{"compound": "Cs2NaSb", "space_group": "P63/mmc", "method": "r2SCAN + spin-orbit coupling", "VB spin splitting [meV]": 0.00, "valence-band linear Rashba/Dresselhaus spin-splitting coefficient [eV Å]": 0.00, "conduction band spin-splitting energy [meV]": 0.00, "coefficient α of the linear-in-k spin splitting in the conduction band [eV Å]": 0.00}
{"compound": "C14H20Cl4N2O4U", "space_group": "P-1", "method": "r2SCAN + spin-orbit coupling", "VB spin splitting [meV]": 0.00, "valence-band linear Rashba/Dresselhaus spin-splitting coefficient [eV Å]": 0.00, "conduction band spin-splitting energy [meV]": 0.00, "coefficient α of the linear-in-k spin splitting in the conduction band [eV Å]": 0.00}
{"compound": "rhombohedral rhodium sulfate", "space_group": "R-3, no. 148", "method": "r2SCAN + spin-orbit coupling", "VB spin splitting [meV]": 0.00, "valence-band linear Rashba/Dresselhaus spin-splitting coefficient [eV Å]": 0.00, "conduction band spin-splitting energy [meV]": 0.00, "coefficient α of the linear-in-k spin splitting in the conduction band [eV Å]": 0.00}
{"compound": "monoclinic ScPaTe4", "space_group": "C2/m, no. 12", "method": "r2SCAN + spin-orbit coupling", "VB spin splitting [meV]": 0.00, "valence-band linear Rashba/Dresselhaus spin-splitting coefficient [eV Å]": 0.00, "conduction band spin-splitting energy [meV]": 0.00, "coefficient α of the linear-in-k spin splitting in the conduction band [eV Å]": 0.00}
{"compound": "Sr(SH)I", "space_group": "P63mc", "method": "r2SCAN + spin-orbit coupling", "VB spin splitting [meV]": 0.00, "conduction band spin-splitting energy [meV]": 0.00}
{"compound": "triclinic C12H12N4O3", "space_group": "P-1, no. 2", "method": "r2SCAN + spin-orbit coupling", "VB spin splitting [meV]": 0.00, "valence-band linear Rashba/Dresselhaus spin-splitting coefficient [eV Å]": 0.00, "conduction band spin-splitting energy [meV]": 0.00, "coefficient α of the linear-in-k spin splitting in the conduction band [eV Å]": 0.00}
{"compound": "orthorhombic SrLa2Te4", "space_group": "Cmcm, no. 63", "method": "r2SCAN + spin-orbit coupling", "VB spin splitting [meV]": 0.00, "valence-band linear Rashba/Dresselhaus spin-splitting coefficient [eV Å]": 0.00, "conduction band spin-splitting energy [meV]": 0.00, "coefficient α of the linear-in-k spin splitting in the conduction band [eV Å]": 0.00}
{"compound": "Mg(SH)Cl", "space_group": "P63mc", "method": "r2SCAN + spin-orbit coupling", "VB spin splitting [meV]": 0.00, "conduction band spin-splitting energy [meV]": 0.00}
{"compound": "rhombohedral MgCdIn4S8", "space_group": "R3m, no. 160", "method": "r2SCAN + spin-orbit coupling", "VB spin splitting [meV]": 4, "conduction band spin-splitting energy [meV]": 0.00}
{"compound": "monoclinic Zn2CoAsO6", "space_group": "C2/c, no. 15", "method": "r2SCAN + spin-orbit coupling", "VB spin splitting [meV]": 0.00, "valence-band linear Rashba/Dresselhaus spin-splitting coefficient [eV Å]": 0.00, "conduction band spin-splitting energy [meV]": 0.00, "coefficient α of the linear-in-k spin splitting in the conduction band [eV Å]": 0.00}
{"compound": "rhombohedral silver aluminum sulfide", "space_group": "R3m, no. 160", "method": "r2SCAN + spin-orbit coupling", "VB spin splitting [meV]": 13, "conduction band spin-splitting energy [meV]": 0.00}
{"compound": "trigonal AgSbTeO6", "space_group": "P-31c, no. 163", "method": "r2SCAN + spin-orbit coupling", "VB spin splitting [meV]": 0.00, "valence-band linear Rashba/Dresselhaus spin-splitting coefficient [eV Å]": 0.00, "conduction band spin-splitting energy [meV]": 0.00, "coefficient α of the linear-in-k spin splitting in the conduction band [eV Å]": 0.00}
{"compound": "monoclinic GeH3SCl3", "space_group": "Cm, no. 8", "method": "r2SCAN + spin-orbit coupling", "VB spin splitting [meV]": 5, "valence-band linear Rashba/Dresselhaus spin-splitting coefficient [eV Å]": 0.20, "conduction band spin-splitting energy [meV]": 74, "coefficient α of the linear-in-k spin splitting in the conduction band [eV Å]": 0.87}
{"compound": "triclinic Ra2Po3", "space_group": "P-1, no. 2", "method": "r2SCAN + spin-orbit coupling", "VB spin splitting [meV]": 0.00, "valence-band linear Rashba/Dresselhaus spin-splitting coefficient [eV Å]": 0.00, "conduction band spin-splitting energy [meV]": 0.00, "coefficient α of the linear-in-k spin splitting in the conduction band [eV Å]": 0.00}
{"compound": "monoclinic In2GeS4", "space_group": "C2/m, no. 12", "method": "r2SCAN + spin-orbit coupling", "VB spin splitting [meV]": 0.00, "valence-band linear Rashba/Dresselhaus spin-splitting coefficient [eV Å]": 0.00, "conduction band spin-splitting energy [meV]": 0.00, "coefficient α of the linear-in-k spin splitting in the conduction band [eV Å]": 0.00}
{"compound": "Ba3Br5Cl", "space_group": "C2/c", "method": "r2SCAN + spin-orbit coupling", "VB spin splitting [meV]": 0.00, "valence-band linear Rashba/Dresselhaus spin-splitting coefficient [eV Å]": 0.00, "conduction band spin-splitting energy [meV]": 0.00, "coefficient α of the linear-in-k spin splitting in the conduction band [eV Å]": 0.00}
{"compound": "monoclinic lithium pyrophosphate", "space_group": "P21/c, no. 14", "method": "r2SCAN + spin-orbit coupling", "VB spin splitting [meV]": 0.00, "valence-band linear Rashba/Dresselhaus spin-splitting coefficient [eV Å]": 0.00, "conduction band spin-splitting energy [meV]": 0.00, "coefficient α of the linear-in-k spin splitting in the conduction band [eV Å]": 0.00}
{"compound": "monoclinic Tl3La2ScS6", "space_group": "C2/m, no. 12", "method": "r2SCAN + spin-orbit coupling", "VB spin splitting [meV]": 0.00, "valence-band linear Rashba/Dresselhaus spin-splitting coefficient [eV Å]": 0.00, "conduction band spin-splitting energy [meV]": 0.00, "coefficient α of the linear-in-k spin splitting in the conduction band [eV Å]": 0.00}
{"compound": "rhombohedral LiAg2InCl6", "space_group": "R3, no. 146", "method": "r2SCAN + spin-orbit coupling", "VB spin splitting [meV]": 27, "valence-band linear Rashba/Dresselhaus spin-splitting coefficient [eV Å]": 0.16, "conduction band spin-splitting energy [meV]": 0.00}
{"compound": "rhombohedral Fr4CaMg3F12", "space_group": "R-3m, no. 166", "method": "r2SCAN + spin-orbit coupling", "VB spin splitting [meV]": 0.00, "valence-band linear Rashba/Dresselhaus spin-splitting coefficient [eV Å]": 0.00, "conduction band spin-splitting energy [meV]": 0.00, "coefficient α of the linear-in-k spin splitting in the conduction band [eV Å]": 0.00}
{"compound": "orthorhombic Hg5O4Br2", "space_group": "Ibam, no. 72", "method": "r2SCAN + spin-orbit coupling", "VB spin splitting [meV]": 0.00, "valence-band linear Rashba/Dresselhaus spin-splitting coefficient [eV Å]": 0.00, "conduction band spin-splitting energy [meV]": 0.00, "coefficient α of the linear-in-k spin splitting in the conduction band [eV Å]": 0.00}
{"compound": "Ca4Mg4Ru3H22", "space_group": "P-43m", "method": "r2SCAN + spin-orbit coupling", "VB spin splitting [meV]": 6, "conduction band spin-splitting energy [meV]": 0.00}
{"compound": "triclinic CsAg2NbCl8", "space_group": "P-1, no. 2", "method": "r2SCAN + spin-orbit coupling", "VB spin splitting [meV]": 0.00, "valence-band linear Rashba/Dresselhaus spin-splitting coefficient [eV Å]": 0.00, "conduction band spin-splitting energy [meV]": 0.00, "coefficient α of the linear-in-k spin splitting in the conduction band [eV Å]": 0.00}
{"compound": "monoclinic silver metaborate", "space_group": "C2/c, no. 15", "method": "r2SCAN + spin-orbit coupling", "VB spin splitting [meV]": 0.00, "valence-band linear Rashba/Dresselhaus spin-splitting coefficient [eV Å]": 0.00, "conduction band spin-splitting energy [meV]": 0.00, "coefficient α of the linear-in-k spin splitting in the conduction band [eV Å]": 0.00}
{"compound": "orthorhombic La2BiAsO6", "space_group": "Cmc21, no. 36", "method": "r2SCAN + spin-orbit coupling", "VB spin splitting [meV]": 9, "valence-band linear Rashba/Dresselhaus spin-splitting coefficient [eV Å]": 0.08, "conduction band spin-splitting energy [meV]": 0.00, "coefficient α of the linear-in-k spin splitting in the conduction band [eV Å]": 0.09}
{"compound": "K3PbCd2F9", "space_group": "P-3m1", "method": "r2SCAN + spin-orbit coupling", "VB spin splitting [meV]": 0.00, "valence-band linear Rashba/Dresselhaus spin-splitting coefficient [eV Å]": 0.00, "conduction band spin-splitting energy [meV]": 0.00, "coefficient α of the linear-in-k spin splitting in the conduction band [eV Å]": 0.00}
{"compound": "tetragonal K3PtH5", "space_group": "P4/mbm, no. 127", "method": "r2SCAN + spin-orbit coupling", "VB spin splitting [meV]": 0.00, "valence-band linear Rashba/Dresselhaus spin-splitting coefficient [eV Å]": 0.00, "conduction band spin-splitting energy [meV]": 0.00, "coefficient α of the linear-in-k spin splitting in the conduction band [eV Å]": 0.00}
{"compound": "triclinic YPSe3S", "space_group": "P-1, no. 2", "method": "r2SCAN + spin-orbit coupling", "VB spin splitting [meV]": 0.00, "valence-band linear Rashba/Dresselhaus spin-splitting coefficient [eV Å]": 0.00, "conduction band spin-splitting energy [meV]": 0.00, "coefficient α of the linear-in-k spin splitting in the conduction band [eV Å]": 0.00}
{"compound": "C12H9BrN2O", "space_group": "P-1", "method": "r2SCAN + spin-orbit coupling", "VB spin splitting [meV]": 0.00, "valence-band linear Rashba/Dresselhaus spin-splitting coefficient [eV Å]": 0.00, "conduction band spin-splitting energy [meV]": 0.00, "coefficient α of the linear-in-k spin splitting in the conduction band [eV Å]": 0.00}
{"compound": "LiPF6", "space_group": "R-3", "method": "r2SCAN + spin-orbit coupling", "VB spin splitting [meV]": 0.00, "valence-band linear Rashba/Dresselhaus spin-splitting coefficient [eV Å]": 0.00, "conduction band spin-splitting energy [meV]": 0.00, "coefficient α of the linear-in-k spin splitting in the conduction band [eV Å]": 0.00}
{"compound": "orthorhombic Ba3In2P4", "space_group": "Pnnm, no. 58", "method": "r2SCAN + spin-orbit coupling", "VB spin splitting [meV]": 0.00, "valence-band linear Rashba/Dresselhaus spin-splitting coefficient [eV Å]": 0.00, "conduction band spin-splitting energy [meV]": 0.00, "coefficient α of the linear-in-k spin splitting in the conduction band [eV Å]": 0.00}
{"compound": "monoclinic Cs3Au2O4", "space_group": "C2, no. 5", "method": "r2SCAN + spin-orbit coupling", "VB spin splitting [meV]": 39, "valence-band linear Rashba/Dresselhaus spin-splitting coefficient [eV Å]": 0.16, "conduction band spin-splitting energy [meV]": 15}